Calculated properties

[DFT (PBEsol)] orthorhombic BaCsI3 (space group #62) (remark: doubtful: a label or description may not fit the structure that was computed): average electron effective mass = 0.94 m₀
[r2SCAN meta-GGA] GeSe, 2D form: average electron effective mass = 0.18 m₀
[rev-vdW-DF2] WMoO6 (space group Pmc21): average electron effective mass = 0.80 m₀
[PBE+D3(BJ)] trigonal Sn3GeS4Se4 (space group #156), 2D form, 1 layer: average electron effective mass = 0.38 m₀
[r2SCAN meta-GGA] monoclinic InY3O6 (space group #7): average electron effective mass = 0.46 m₀
[DFT (PBE)] KNaNb2O6 (space group R3) (remark: doubtful): average electron effective mass = 3.36 m₀
[DFT (PBE)] monoclinic Ga2AlSc3N6 (space group #12) (remark: doubtful): average electron effective mass = 0.47 m₀
[rev-vdW-DF2] trigonal GaIn3Se4 (space group #156) (remark: doubtful: the gap is so narrow that the bands may be inverted): average electron effective mass = 0.06 m₀
[r2SCAN meta-GGA] Ga3Al5Sb2As6 (space group Cm): average electron effective mass = 0.11 m₀
[r2SCAN+rVV10] monoclinic GeSn2S3Se3 (space group #8), 2D form, 2 layers: average electron effective mass = 0.35 m₀
[DFT (PBEsol)] monoclinic GaScO3 (space group #12): average electron effective mass = 0.43 m₀
[DFT-LDA] cubic ZnSc2O4 (space group #227): average electron effective mass = 0.43 m₀
[DFT (PBEsol)] monoclinic SnZrGeSiO8 (space group #6): average electron effective mass = 0.37 m₀
[DFT (PBEsol)] monoclinic In2AlSc4YN8 (space group #6): average electron effective mass = 0.33 m₀
[r2SCAN meta-GGA] triclinic ZrHf3O8 (space group #1): average electron effective mass = 1.41 m₀
[DFT (PBEsol)] cubic Sn2PbBaO6 (space group #225): average electron effective mass = 0.20 m₀
[PBE+D3(BJ)] BiSbS2I2 (space group Pmn21), sheet, 2 layers: average electron effective mass = 0.31 m₀
[mBJ] orthorhombic CdZnBe6O8 (space group #44): average electron effective mass = 0.54 m₀
[DFT (PBEsol)] monoclinic PbBaS2O6 (space group #11): average electron effective mass = 1.32 m₀
[r2SCAN+D3(BJ)] Janus SnSSe (space group #156), 2D form, 3 layers: average electron effective mass = 0.35 m₀
[DFT-LDA] trigonal Al2InP2As (space group #156): average electron effective mass = 0.34 m₀
[PBE+D3(BJ)] orthorhombic Al2Mg3S6 (space group #58): average electron effective mass = 0.26 m₀
[revPBE] tetragonal TiSiO4 (space group #109): average electron effective mass = 1.99 m₀
[r2SCAN meta-GGA] triclinic TiGeSi2N4O2 (space group #1) (remark: doubtful): average electron effective mass = 2.04 m₀
[DFT (PBEsol)] tetragonal La2ZnO4 (space group #139): average electron effective mass = 0.55 m₀
[vdW-DF-cx] monoclinic BiSbSe2Te (space group #12), 2D form, 1 layer: average electron effective mass = 0.11 m₀
[r2SCAN meta-GGA] LaYAg2W4O16 (space group C2) (remark: doubtful): average electron effective mass = 1.45 m₀
[rev-vdW-DF2] 2H-MoTe2 (space group P63/mmc): average electron effective mass = 0.49 m₀
[r2SCAN meta-GGA] monoclinic Sn3Ge5S3Se5 (space group #6) (remark: doubtful): average electron effective mass = 0.23 m₀
[PBE+D3(BJ)] LiGaS2 (space group P-3m1): average electron effective mass = 0.41 m₀
[DFT-LDA] rhombohedral BiBa6Na2SbO12 (space group #148): average electron effective mass = 0.65 m₀
[PBE+D3(BJ)] monoclinic GaZn3BN4 (space group #9): average electron effective mass = 0.23 m₀